Computed values

At the HSE06+rVV10 on r2SCAN+rVV10 geometries level, a single K atom on free-standing graphene with an O-doped divacancy (4 rim C atoms replaced by O) (remark: the same calculation in r2SCAN+rVV10 missed its lab check) shows an E_sheet + E_free atom − E_sheet+atom at the most stable site of 1.90 eV, a saddle-point energy for passing through, measured from the free-atom limit of 1.62 eV, a lowest-energy-site energy with respect to an adatom on the pristine monolayer of -0.56 eV and a transition-state energy of through-layer migration, adatom on the pristine layer as reference of 2.96 eV.
According to r2SCAN+rVV10, initially bare Mo(100), after adsorbing 7.6 S per nm² (0.79 nm² cell) (remark: from a provisional projection; r2SCAN+rVV10's magnetism here may be an artefact) has a mean ICOHP for S-Mo pairs where the added S binds to 5 Mo of -2.45 eV and a mean S-Mo bond order (ICOBI) for added S bonded to 5 Mo of 0.38.
According to optB88-vdW//rev-vdW-DF2, IrF6 adsorbed on Al/Ir-terminated IrAl(110) (remark: the same calculation in rev-vdW-DF2 missed its lab check on binding energies; the surface itself rearranges; some starts fell apart, so it may be short-lived) has an adsorption free energy in the harmonic approximation at 200 °C and 10 Pa of -3.40 eV, an adsorption free energy in the harmonic approximation at 300 °C and 10 Pa of -3.14 eV and an adsorption free energy in the harmonic approximation at 400 °C and 10 Pa of -2.88 eV.
According to PBE0-D3(BJ) on r2SCAN+rVV10 geometries, one Xe atom in amorphous SiOC (9 at.% C, no H, modeled as Si42C10O64) (at the bottleneck of one simulation cell, within a ring of 6 Si, 1 C and 5 O, centered 1.78 Å from the nearest atom of the unperturbed glass, shortest contact Xe···O 2.57 Å) (remark: not checked against measurements; the glass is a bond-switching model) has a bottleneck energy of the easiest permeation path through the glass, relative to the permeant in vacuum of 5.59 eV and a diffusion energy barrier ΔE_diff (top of the easiest pathway through the glass, with the lowest-energy site as zero) of 6.06 eV.